Calculations on VBiCa₂O₆ (Cmc2₁) with DFT (r2SCAN) yield a theoretical density of 4.93 g/cm^3, an energy above the convex hull of competing phases of -40 meV/atom and an atomization energy per atom of 5.52 eV atom⁻¹.
Calculations on S2O3F4 (P-1) with r²SCAN+D4 yield a formation energy of -1.53 eV atom⁻¹.
With DFT (r2SCAN), we obtain for BeBF₅ (P2₁2₁2₁) a theoretical density of 2.01 g/cm^3, an energy above the convex hull of competing phases of 16 meV/atom and an atomization energy per atom of 5.25 eV atom⁻¹.
With r²SCAN+rVV10, we obtain for TlYZrS6 (Imm2) a theoretical density of 4.62 g/cm^3 and an atomization energy per atom of 4.85 eV atom⁻¹.
With r²SCAN+rVV10, we obtain for Ba2ZnN2 (I4/mmm) a theoretical density of 5.52 g/cm^3, an energy above the convex hull of competing phases of -70 meV/atom and an atomization energy per atom of 3.81 eV atom⁻¹.
With DFT (PBE), we obtain for AuHf₃N (R-3c) a formation energy of -0.91 eV atom⁻¹.
With DFT (r2SCAN), we obtain for cubic perovskite PdEuH₃ a shear modulus of 40.5 GPa and a tensile modulus of 106 GPa.
With DFT (r2SCAN), we obtain for Ti₅Si₃O (P6₃/mcm) a shear modulus of 125 GPa and a tensile modulus of 303 GPa.